Simulation summary

Formula & Space group & Case & Functional & Remark & Result \\
\hline
Lu/Nb co-doped tetragonal HfO$_2$ (P42/nmc) with 3.12% Lu and 3.12% Nb on the cation sites & - & no applied stress, one SQS realization with cell contents Hf$_{30}$LuNbO$_{64}$ & HSE06 on r2SCAN+rVV10 geometries & not checked against measurements & calculated band gap (counting any defect levels) 4.95 eV \\
the reaction Ta(NH2)Br5* → Ta(HBr)(NH)Br4* on N-terminated ε-TaN(10-11) & - & - & optB88-vdW//rev-vdW-DF2 & the same calculation in rev-vdW-DF2 missed its lab check; the barrier may be far too high, as the path may not begin at the reactant's lowest pose & activation barrier from the adsorbed reactant 2.07 eV \\
orthorhombic Lu$_2$Ir$_3$Si$_5$ & Ibam & crystal structure from r2SCAN, cell edges c, a, b in order of increasing length & r2SCAN + Boltzmann transport with a constant mean free path & this method missed its lab check; the bands' parts of the mean Hall coefficient nearly cancel, so unequal scattering could change even its sign & ordinary weak-field Hall coefficient at 295 K (negative if electron-like) (field along a) 8.32 ×10⁻¹⁰ m³/C; ordinary weak-field Hall coefficient at 295 K (negative if electron-like) (field along b) 0.042 ×10⁻¹⁰ m³/C; ordinary weak-field Hall coefficient at 295 K (negative if electron-like) (field along c) 3.72 ×10⁻¹⁰ m³/C; ordinary weak-field Hall coefficient at 295 K (negative if electron-like) (averaged over directions) 4.03 ×10⁻¹⁰ m³/C \\
NH$_2$NH* → NHNH* + H* on Ru(0001) precovered with 9.8 F/nm² & - & supercell area of 1.02 nm² & rev-vdW-DF2 & this method missed its lab check on clean surfaces' barriers & activation barrier from the adsorbed reactant 1.99 eV; reverse activation barrier from the separately adsorbed products 1.03 eV; energy of the transition state less that on the clean surface, both relative to the gas 0.19 eV \\
the aqueous cleavage of the Si-Si bond of Si(SiH3)2(OH)-SiH3 (a cluster model of silicon) by HF & - & 6 further explicit waters, etchant at 1 mol/L, associative path & LC-ωPBE-D3(BJ)/SMD//B3LYP-D4 & this method missed its lab check; in ωB97M-V/SMD it lies below a neighboring minimum, so is no barrier from that side & Gibbs energy of the third transition state relative to the separated reactants (H transfer, 25 °C) 99.4 kJ/mol \\
initially bare Al(110), after adsorbing 6.7 Br per nm² & - & 0.90 nm² cell & r2SCAN+rVV10 & from a provisional projection & mean Br-Al ICOHP (added Br bonded to 2 Al) -3.72 eV; mean Br-Al bond order ICOBI (added Br bonded to 2 Al) 0.53 \\
Al2O3 & - & recoiling Al atom, corundum structure, bonded to 6 O, 190-atom cell at 0 K, kicked along [1 -0.1 -0.9 0.02], 42° from pointing at a bonded neighbour, on a line that passes 0.5 Å from the Al atom 2.8 Å ahead, one trajectory after a recoil of 88.7 eV & r2SCAN molecular dynamics & - & kinetic energy of the struck atom (at 35.67 fs) 0.38 eV; kinetic energy of the struck atom (at 53.36 fs) 0.56 eV; kinetic energy of the struck atom (at 80.46 fs) 0.19 eV; kinetic energy of the struck atom (at 120.91 fs) 0.52 eV; kinetic energy of the struck atom (at 181.57 fs) 0.72 eV; kinetic energy of the struck atom (at 272.38 fs) 0.07 eV \\
gas-phase dissociative electron attachment e⁻ + SnHMe3 → SnHMe2⁻ + CH3 & - & - & ωB97M-V//ωB97X-D3(BJ) & not checked against measurements & thermochemical threshold energy at 0 K 1.36 eV \\
perovskite polymorph of CaZrO$_3$ & - & film orientation: (111), biaxial strain: -2%, SG: P21/c, axes: pseudocubic a ≤ b ≤ c, T: 0 K, single domain, constant strain & r2SCAN+rVV10 with PBEsol's Born charges and ε∞ & not checked against measurements & lowest principal static permittivity 26.9; middle principal static permittivity 27.3; highest principal static permittivity 42.0 \\
gas-phase reaction AsH2(OtBu) → AsH2 + OtBu & - & - & CCSD(T)//PBE0-D3(BJ) & not checked against measurements & bond dissociation enthalpy at 298 K 277.3 kJ/mol \\
hexagonal Bi$_2$Ta$_3$S$_6$ & P6$_3$/mcm & at the r2SCAN equilibrium geometry & PBEsol + Boltzmann transport with a constant mean free path & not checked against measurements & transverse orbital magnetoresistance Δρ/ρ (averaged over three axes, with field times mean free path at 100 T nm) 1.6 %; transverse orbital magnetoresistance Δρ/ρ (averaged over three axes, with field times mean free path at 1000 T nm) 26 %; longitudinal orbital magnetoresistance Δρ/ρ (averaged over three axes, with field times mean free path at 100 T nm) 0.17 %; longitudinal orbital magnetoresistance Δρ/ρ (averaged over three axes, with field times mean free path at 1000 T nm) 2.6 % \\
Cu(100) (clean surface) & - & ordered monolayer of the phosphonic acid C18H39O3P (R-PO(OH)2 → RPO3H* + ½ H2, R = octadecyl), areal density 4.51 nm⁻², 2-molecule supercell & BEEF-vdW on rev-vdW-DF2 geometries & this kind of calculation missed its lab check; such changes were mostly too negative & change in work function on coating -0.67 eV \\